Calculated properties

[r2SCAN+rVV10] (0001) surface of ruthenium carrying 1.0 F per nm² on the terrace, etch step *RuF + *F → RuF2(g) (the Ru is an adatom, and takes F from the terrace), 1.01 nm² cell (remark: not checked against measurements; the open-shell product is less sure): ΔE_rxn (to separated products) = 4.26 eV, product desorption energy = 3.90 eV
[optB88-vdW//r2SCAN+rVV10] bare Cu(111) slab, reaction [C4H9S]* + Hf(OtBu)4 → OtBu* + [C4H9S]Hf(OtBu)3* (Hf(OtBu)4 = tetrakis(tert-butoxo)hafnium) at a full inhibitor layer of butanethiol (bound by BuSH → C4H9S* + ½ H2; 6.1 per nm²), less one molecule per cell,, 1.48 nm² cell (remark: not checked against measurements; a product has no bond to the surface, and might desorb; a surface atom is drawn up, over an unknown barrier): ΔE, separated reactants → adsorbed products = 1.07 eV
[r2SCAN+rVV10//rev-vdW-DF2] reaction Mo(C6H6)(CO)3* → Mo(cyclo[CCHCHCHCHCH])(CO)3* + H* on Mo(110) precovered with 11.4 O per nm², 1.75 nm² cell (remark: this method puts whole depositions too far uphill; the layer rearranges into a higher form than its reference, and a lower one may exist; the layer has a lower arrangement that the search missed): energy change of the surface reaction, each species adsorbed on its own = 0.88 eV
[RPBE//r2SCAN+rVV10] bare GaN(10-10), etch step *GaCl + Cl2(g) → *GaCl-Cl + Cl (on 1 N) (Cl2 splitting its Cl-Cl bond; once the site has reacted with 1 Cl2), 0.99 nm² cell (remark: not checked against measurements; other bonds change too; the product is barely a minimum; the product isn't quite the equation's): product energy with respect to the separated reactants = -1.37 eV
[rev-vdW-DF2 on r2SCAN+rVV10 geometries] amorphous HfO2, reaction Hf-O + H2 → Hf-H + H-O of one molecule with one Hf-O bond, mean over 3 typical bonds (remark: the same calculation in r2SCAN+rVV10 missed its lab check on reaction energies; a learned potential made the glass; the search is unsure in glasses with a metal; at some sites the attacked bond doesn't fully break): energy of the product minus that of the free molecule plus the empty glass = 1.97 eV
[optB88-vdW//r2SCAN+rVV10] α-cristobalite SiO2(101) with 4.9 OCH3 per nm², reaction SiMe3(NMe2) → SiMe3* + NMe2* (opening one of the surface's Si-O bonds; SiMe3(NMe2) = (dimethylamino)trimethylsilane), 1.63 nm² cell (remark: not checked against measurements): reaction energy from the separated reactants to the adsorbed products, with the surface annealed = 1.85 eV
[HSE06-D3(BJ)//r2SCAN+rVV10] amorphous Al2O3 with 7.2 OH per 100 Å² of surface, reaction [CH3O3S]* + MoCl5 → Cl* + [CH3O3S]MoCl4 at a full inhibitor layer of methanesulfonic acid (bound by MeSO3H + OH* → CH3SO3* + H2O; 3.6 per nm²), 1.11 nm² cell (remark: not checked against measurements; one patch of a glass that a learned potential made; the slab has a lower form): overall reaction energy, separated reactants to separated products = 0.87 eV
[r2SCAN+rVV10] bare TiN(100), reaction RuO4 → RuO3* + O* at a full inhibitor layer of benzotriazole (bound by benzotriazole → C6H4N3* + ½ H2; 5.0 per nm²), less one molecule per cell,, 1.78 nm² cell (remark: not checked against measurements): ΔE, separated reactants → adsorbed products = -4.75 eV
[rev-vdW-DF2] the reaction (CH3)3CN* → CH3C(CH2)(CH3)N* + H* on Si-terminated tetragonal MoSi2(112) precovered with 16.9 Si per nm², 1.24 nm² cell (remark: not checked against measurements; the surface itself rearranges; the layer rearranges into a lower form than its reference; the layer has a lower arrangement that the search missed): energy change of the surface reaction, each species adsorbed on its own = -0.61 eV
[r2SCAN+rVV10//rev-vdW-DF2] dissociation of adsorbed hfac into CF3C(O)CC(CF3)O* and H* on Rh(211), hfac: hexafluoroacetylacetonate (remark: not checked against measurements; the slab's lower magnetic state isn't used): energy change of the surface reaction, each species adsorbed on its own = 0.21 eV
[optB88-vdW//rev-vdW-DF2] CH3NHCH2CH2(a) → CH3NHCH2CH(a) + H(a) on the Ni(111) facet (remark: not checked against measurements): energy change of the surface reaction, each species adsorbed on its own = -0.03 eV
[r2SCAN+rVV10] amorphous Si3N4 functionalized with fluorine at 4.3 atoms/nm² and NH at 4.3 groups/nm², reaction Hf(NMe2)4 → Hf(NMe2)3* + NMe2* (opening one of the surface's Si-N bonds; Hf(NMe2)4 = tetrakis(dimethylamido)hafnium), 1.16 nm² cell (remark: not checked against measurements; its edge-sharing tetrahedra may be unusually reactive; one patch of a glass that a learned potential made; the slab has a lower form): ΔE, separated reactants → adsorbed products = -1.42 eV
[r2SCAN+rVV10] Si(001)-(2×1) with all other surface sites capped by H, reaction PH2* + H* → PH* + H2(g) (elimination from an adsorbed fragment; the group's H leaves with the other site's H) at the two atoms of one dimer (Ge-PH2 and Ge-H), 2.36 nm² cell (remark: not checked against measurements; its electronic state is in doubt; the path's product lies well above the lowest): reaction energy with products at infinite separation = 2.08 eV, desorption energy of the gaseous product = 0.03 eV
[optB88-vdW//rev-vdW-DF2] the reaction cyclo[C(CHCH2)CHCHCHCH]* + O* → cyclo[C(CHCH)CHCHCHCH]* + OH* on Ir(111) (remark: not checked against measurements): energy change of the surface reaction, each species adsorbed on its own = 0.40 eV